Calculated properties

According to r2SCAN, ScIn3O3 [R-3] has a ρ of 5.30 g/cm³, a ΔE vs. competing phases of 173 meV per atom, an E_coh of 4.69 eV per atom and a DOS(EF) of 0.10 per eV per atom.

According to r²SCAN+rVV10, La2FeTe4 [P21/m, no. 11] has a ρ of 6.87 g/cm³, a ΔE vs. competing phases of 40 meV per atom, an E_coh of 4.71 eV per atom and a DOS(EF) of 0.22 per eV per atom.

According to r²SCAN+rVV10, AlGeSe [R-3m, no. 166] has a ρ of 4.08 g/cm³, a ΔE vs. competing phases of 12 meV per atom and an E_coh of 4.08 eV per atom.

According to r²SCAN+rVV10, Y2NiSnSe6 [P21/m] has a ρ of 5.94 g/cm³ and an E_coh of 4.54 eV per atom.

At the r2SCAN level, NiPd6Tl [P4/mmm, no. 123] shows a ρ of 12.18 g/cm³, a ΔE vs. competing phases of 56 meV per atom, an E_coh of 4.00 eV per atom and a DOS(EF) of 0.91 per eV per atom.

At the r2SCAN level, Y4N3 [I4/mmm, no. 139] shows a ρ of 5.56 g/cm³, an E_coh of 6.02 eV per atom and a DOS(EF) of 0.292 per eV per atom.

According to r²SCAN+U+rVV10, CaCu2MnTc4O12 [Immm, no. 71] has a ρ of 6.29 g/cm³ and a ΔE vs. competing phases of 20 meV per atom.

At the r2SCAN level, Ga2WN4 [R-3, no. 148] shows a ρ of 6.56 g/cm³, a ΔE vs. competing phases of 90 meV per atom and an E_coh of 5.17 eV per atom.

According to r2SCAN, YCoC [P42/mmc] has a ρ of 5.80 g/cm³, a ΔE vs. competing phases of -42 meV per atom, an E_coh of 5.86 eV per atom and a DOS(EF) of 0.33 per eV per atom.

At the r²SCAN+rVV10 level, Hf2CO2 [P-1, no. 2] shows a ρ of 10.94 g/cm³, a ΔE vs. competing phases of 161 meV per atom, an E_coh of 7.96 eV per atom and a DOS(EF) of 0.06 per eV per atom.

According to r2SCAN, MnFe3AlB4 [P42mc] has a ρ of 6.19 g/cm³, an E_coh of 5.37 eV per atom and a DOS(EF) of 0.298 per eV per atom.

According to PBEsol, Ca9Nb7O24 [R-3] has a ρ of 4.68 g/cm³, a ΔE vs. competing phases of 57 meV per atom and a DOS(EF) of 0.24 per eV per atom.